DFT results

r²SCAN predicts that gallium(III) phosphide (F-43m) (fully relaxed (111)[1-10] shear deformation) has a stiffness of the softest long-wavelength acoustic wave (at 28% shear strain) of 6.0 GPa.